1. Sr2AgAuO4 (No. 12): DFT (PBEsol) electron effective mass 1.32 m_0
2. LaScO2Se (No. 63), +3.6% strain along [100], no Poisson relaxation: MACE-MPA-0 (machine-learned potential) energy relative to the unstrained structure 12.08 meV per atom, axial stress under uniaxial loading (tensile positive) 5.777 GPa
3. Fr2NiH4 (No. 139): r2SCAN meta-GGA threshold energy for strong absorption (10 per micrometer) 4.168 eV, spectral reflectance at 589 nm 10.17 %, refractive index at 589 nm 1.902, 589 nm extinction coefficient 0.219, refractive index at 193 nm 1.778, 193 nm extinction coefficient 0.558
4. ZrCo2P2 (P-3m1): DFT-LDA D(E) averaged from about 0.2 eV below to about 0.2 eV above EF 0.821 states/eV per atom